Simulation summary

| Crystal | Space group | Theory | Magnetic moment [μB per atom] | experiment |
|---|---|---|---|---|
| RbTi2Cl7 | P21/m | r2SCAN+U+rVV10 | 0.00 | - |
| MgFe2B4 | Immm | DFT-r2SCAN | 0.00 | - |
| ScNb3Ru4 | Pmmm | DFT-r2SCAN | 0.06 | - |
| SrFe2P2 | I4/mmm | DFT-r2SCAN | 0.00 | - |
| Mn5Cr3O16 | Cm | r2SCAN+U | 0.88 | - |
| Tl2CdFeCl6 | P4mm | r2SCAN+U+rVV10 | 0.00 | - |
| CsRbNiCl4 | P21/m | r2SCAN+U+rVV10 | 0.00 | - |
| Cu3Mn3Te2O16 | Cm | r2SCAN+U | 0.08 | - |
| SrLa | P4/nmm | DFT-r2SCAN | 0.00 | - |
| SrPuO2Br | P21/m | r2SCAN+U | 0.00 | - |
| Fe2PoBr8 | C2/m | r2SCAN+U+rVV10 | 0.00 | - |
| Ra2CuPoO6 | I4/mmm | r2SCAN+U | 0.00 | - |
| Sc6AgTe2 | P-62m | DFT-r2SCAN | 0.06 | - |
| HfZrCoCu | F-43m | DFT-r2SCAN | 0.10 | - |
| MgZrAg2 | P4/mmm | DFT-r2SCAN | 0.21 | - |
| Nb3Ir5 | Cmmm | DFT-r2SCAN | 0.00 | - |
| MgNi2Pd8 | P-1 | DFT-r2SCAN | 0.31 | - |
| Ta2Co2Ir | P4/mbm | DFT-r2SCAN | 0.00 | - |
| RbFeRuAs2 | I-4m2 | DFT-r2SCAN | 0.00 | - |
| Rb2FeF5 | Pnma | r2SCAN+U | 0.00 | - |
| Mg3Mn2Al18 | Fd-3m | DFT-r2SCAN | 0.17 | - |
| Cs2PaS3 | Cmcm | r2SCAN+rVV10 | 0.17 | - |
| SRO | R-3c | DFT-r2SCAN | 0.40 | SrRuO3 (perovskite): saturation moment per atom 0.32 μB (approximate, ground state) |
| nickel sulfate | P21/m | r2SCAN+U+rVV10 | 0.00 | - |
| Li3Pu3TaS8 | R-3m | DFT-r2SCAN | 1.07 | - |
| BaRhTaO6 | P312 | DFT-r2SCAN | 0.00 | - |
| Eu2Ir3Ga9 | Cmcm | DFT-r2SCAN | 0.00 | - |
| Ti2MnCo | P4/mmm | DFT-r2SCAN | 0.08 | - |
| V4MoIr5 | P4/mmm | DFT-r2SCAN | 0.30 | - |
| TaV3Se8 | P-6m2 | r2SCAN+rVV10 | 0.14 | - |
| Na2PbTcF8 | P2/m | DFT-r2SCAN | 0.00 | - |
| Ba6MgAu2 | Immm | DFT-r2SCAN | 0.05 | - |